DFT results

Compound & Case & Functional & Remark & Result \\
\hline
amorphous In-Ga-Zn oxide (In:Ga:Zn = 4:2:3) & O atom (of a hydroxyl; neighbours Zn at 1.94 Å (which has 5 O), In at 2.11 Å (5 O); H at 1.017 Å; 1.02 Å from the defect) at interstitial H (charge +1; as a hydroxyl; nearest metals Zn at 2.3 Å, In at 2.4 Å, Ga at 2.5 Å, Zn at 2.7 Å and In at 3.0 Å) & HSE06 ΔSCF on r2SCAN geometries & a learned potential made the glass; includes a lasting rearrangement of the glass; without the cell's charged background, about 0.2 eV higher per unit of positive charge & O 1s BE shift vs. mean O BE of the defect-free film 0.62 eV \\
In-Zn-O in the amorphous phase (In:Zn at. ratio 1:5) & O atom (neighbours Zn at 1.95 Å (which has 4 O), Zn at 2.04 Å (5 O), Zn at 2.05 Å (4 O), Zn at 2.11 Å (4 O); 1.92 Å from the defect) at an O vacancy (charge +2; the missing O was bonded to 4 Zn; nearest metals Zn at 1.9 Å, Zn at 2.0 Å, Zn at 2.1 Å, Zn at 2.5 Å and Zn at 2.9 Å) & LAK ΔSCF on r2SCAN geometries & not checked against measurements; a learned potential made the glass; without the cell's charged background, about 0.2 eV higher per unit of positive charge & O 1s BE shift vs. mean O BE of the defect-free film 0.72 eV \\
hydroxyl-covered hexagonal La$_{2}$O$_{3}$(0001) bearing 10.0 OH groups per square nanometer & O atom (in ClMoO2; bonded to Mo) of the adsorbed product of the step O-H* + MoO2Cl2 → O-MoO2Cl* + HCl, coverage 0.83 per nm² & r2SCAN ΔSCF on r2SCAN+rVV10 geometries & its lab check passed, but had no case like this; one of several forms of this termination; the surface is metastable, as it has a lower form; the substrate's O line converged slowly; the product may have lower forms; a little less sure, as it converged slowly & O 1s BE shift from the substrate signal 2.43 eV; final-state component of the O 1s CLS (referenced to the substrate line) 0.15 eV \\
amorphous InGaZnO$_{4}$ (a-InGaZnO$_{4}$) & hydroxyl's O at an O vacancy holding two H (charge +2) & r2SCAN ΔSCF & a learned potential made the glass; without the cell's charged background, about 0.2 eV higher per unit of positive charge; some sites aren't minima in HSE06; some sites include a lasting rearrangement of the glass & O 1s ⟨ΔE$_{b}$⟩ over 15 sites (zero at the mean O binding energy of the film without defects) 1.43 eV; minimum ΔE$_{B}$(O 1s) over 15 sites, referenced to the mean for O in the defect-free film 0.47 eV; O 1s core-level binding energy shift relative to the O average in the defect-free film (maximum over 15 sites) 2.00 eV; ΔBE(O 1s) vs. the defect-free film's O mean, avg. of the 4 sites bonded to 1 In + 1 Ga 1.26 eV; mean shift in O 1s core-electron binding energy (ΔCEBE) across the 3 sites whose first coordination shell is 1 In, 1 Ga and 1 Zn, measured from the O average in the defect-free film 1.62 eV \\
Al-doped HfO$_{2}$/SiO$_{2}$/Si(001) & O atom (bonded to 2 Si at 1.66 to 1.68 Å and 1 Hf at 2.74 Å; 0.8 Å into the amorphous SiO2 from the SiO2/HfO2 interface nearest the channel's lower face) in a stack & HSE06 ΔSCF & atoms' shifts narrowly missed their lab check; one small model of the interface & O 1s XPS chemical shift referenced to the mean line in the interior of the amorphous SiO$_{2}$ above the channel 0.88 eV \\
bare NiSi(010), in the setting Pnma, whose b is the shortest axis & O atom (bonded to H, and to Si of the surface) of intact adsorbed OH, coverage 0.89 per nm² & RPBE ΔSCF on r2SCAN+rVV10 geometries & not checked against measurements; the thin slab distorts; the surface is metastable, as it has a lower form & work-function-corrected O 1s binding energy shift vs. O with 2 bonded H neighbours in H$_{2}$O vapour (Φ of the adsorbate-free surface added) -3.91 eV \\
amorphous In-Ga-Zn-O (In:Ga:Zn = 2:1:1) & O atom (neighbours Ga at 1.80 Å (which has 4 O), In at 2.05 Å (6 O), In at 2.16 Å (6 O); 2.2 Å from the defect) at an O vacancy (charge +2; the missing O was bonded to 1 In and 2 Ga; nearest metals Ga at 2.3 Å, In at 2.5 Å, Ga at 2.6 Å, In at 3.1 Å and In at 3.6 Å) & LAK ΔSCF on r2SCAN geometries & not checked against measurements; a learned potential made the glass; without the cell's charged background, about 0.2 eV higher per unit of positive charge & O 1s BE shift vs. mean O BE of the defect-free film -0.14 eV \\
wurtzite AlN & complex of an oxygen dopant on a nitrogen site and an oxygen dopant on a nitrogen site, charge 0, atom: O with 3 Al at 1.82 to 1.86 Å, part of the defect & HSE06 ΔSCF on r2SCAN geometries & such values missed their lab check & O 1s XPS chemical shift vs. O on the N site (q = +1) -1.56 eV \\
amorphous Ga$_{2}$O$_{3}$ (a-Ga$_{2}$O$_{3}$) & O atom (neighbours Ga at 1.83 Å (which has 4 O), Ga at 1.86 Å (4 O), Ga at 1.96 Å (6 O); 3.93 Å from the defect) at an O vacancy holding one H (charge -1; as H on metal; the missing O was bonded to 4 Ga; nearest metals Ga at 1.2 Å, Ga at 1.5 Å, Ga at 3.2 Å, Ga at 3.4 Å and Ga at 3.4 Å) & LAK ΔSCF on r2SCAN geometries & not checked against measurements; a learned potential made the glass; metals trap two of the electrons, and in HSE06 such forms are almost never as stable as charge +1; without the cell's charged background, about 0.2 eV higher per unit of positive charge & O 1s BE shift vs. mean O BE of the defect-free film -0.57 eV \\
amorphous In$_{2}$O$_{3}$ (a-In$_{2}$O$_{3}$) & O atom (of a hydroxyl; neighbours In at 2.18 Å (which has 5 O), In at 2.20 Å (6 O), In at 2.25 Å (5 O); H at 0.972 Å; 0.97 Å from the defect) at interstitial H (charge +1; as a hydroxyl; nearest metals In at 2.6 Å, In at 2.6 Å, In at 2.7 Å, In at 3.1 Å and In at 3.3 Å) & HSE06 ΔSCF on r2SCAN geometries & a learned potential made the glass; without the cell's charged background, about 0.2 eV higher per unit of positive charge & O 1s BE shift vs. mean O BE of the defect-free film 2.12 eV \\
amorphous In-Ga-Zn oxide (In:Ga:Zn = 3:1:2) & random atom, defect-free & r2SCAN ΔSCF & not checked against measurements; a learned potential made the glass & O 1s ⟨ΔE$_{b}$⟩ over 56 sites (zero at the mean O binding energy of the film without defects) -0.06 eV; minimum ΔE$_{B}$(O 1s) over 56 sites, referenced to the mean for O in the defect-free film -0.79 eV; O 1s core-level binding energy shift relative to the O average in the defect-free film (maximum over 56 sites) 0.86 eV; O 1s XPS BE shift variability between sites (1 SD, n = 56) 0.37 eV; ΔBE(O 1s) vs. the defect-free film's O mean, avg. of the 3 sites bonded to 2 In + 1 Ga -0.08 eV; mean shift in O 1s core-electron binding energy (ΔCEBE) across the 4 sites whose first coordination shell is 2 In, 1 Ga and 1 Zn, measured from the O average in the defect-free film 0.04 eV \\
bare (111)-oriented rhodium surface & O atom (bonded to S, and to Rh of the surface) of intact adsorbed SOCl2, coverage 1.01 per nm² & PBEsol ΔSCF on r2SCAN+rVV10 geometries & not checked against measurements; at best metastable, as a reacted form is lower & O 1s binding energy shift relative to O bonded to S in gas-phase SOCl$_{2}$ (work function of the adsorbate-free surface added) -2.86 eV \\
Mo(110)-(2×1)-O (θ = 1/2, 3-fold hollow sites) & O atom (bonded to Mo, and to 3 Mo of the surface) of intact adsorbed MoO2Cl2, coverage 0.89 per nm² & RPBE ΔSCF on r2SCAN+rVV10 geometries & not checked against measurements; partly dissociated, with a bond stretched by over 18% & O 1s binding energy shift relative to O bonded to Mo in gas-phase MoO$_{2}$Cl$_{2}$ (work function of the adsorbate-free surface added) -2.58 eV \\
amorphous In-Ga-Zn-O (In:Ga:Zn = 3:1:1) & random atom, defect-free & LAK ΔSCF on r2SCAN geometries & not checked against measurements; a learned potential made the glass & ΔE$_{B}$(O 1s) relative to the O average in the defect-free film (mean of the 5 sites coordinated to 3 In) -0.42 eV; ΔBE(O 1s) vs. the defect-free film's O mean, avg. of the 7 sites bonded to 3 In + 1 Ga 0.29 eV; ΔE$_{B}$(O 1s) relative to the O average in the defect-free film (mean of the 4 sites coordinated to 4 In) -0.06 eV; Zn 2p ⟨ΔE$_{b}$⟩ over 8 sites (zero at the mean Zn binding energy of the film without defects) -0.10 eV; minimum ΔE$_{B}$(Zn 2p) over 8 sites, referenced to the mean for Zn in the defect-free film -0.31 eV; Zn 2p core-level binding energy shift relative to the Zn average in the defect-free film (maximum over 8 sites) 0.09 eV \\
amorphous In-Ga-Zn oxide (In:Ga:Zn = 2:2:1) & O atom (neighbours Ga at 1.87 Å (which has 4 O), Ga at 1.95 Å (5 O), In at 2.16 Å (5 O), Zn at 2.24 Å (6 O)), defect-free, quenched sample 3 & LAK ΔSCF on r2SCAN geometries & not checked against measurements; a learned potential made the glass & O 1s BE shift vs. mean O BE of the defect-free film 0.58 eV \\
layer of (100)-oriented o-Hf$_{0.5}$Zr$_{0.5}$O$_{2}$ with an amorphous SiO$_{2}$ underlayer & O atom (bonded to 1 Si at 1.69 Å, 1 Zr at 2.17 Å and 1 Hf at 2.24 Å; 3.7 Å from the defect's centre; 1.2 Å into the orthorhombic Hf0.5Zr0.5O2 from the interface) at an O vacancy (charge +2; 2.1 Å into the amorphous SiO2 from the interface) in a stack & PBEsol ΔSCF on HSE06 geometries & atoms' shifts narrowly missed their lab check; one small model of the interface; the alloy is an ordered stand-in; includes a wider rearrangement of the stack & core-level O 1s binding-energy shift (relative to the mean line inside the orthorhombic Hf0.5Zr0.5O2 without the defect) 1.09 eV; initial-state part of the O 1s shift (relative to the mean line inside the orthorhombic Hf0.5Zr0.5O2 without the defect) 0.58 eV; O 1s core-level shift due to final-state effects, taking as reference the mean line inside the defect-free orthorhombic Hf$_{0.5}$Zr$_{0.5}$O$_{2}$ film 0.51 eV \\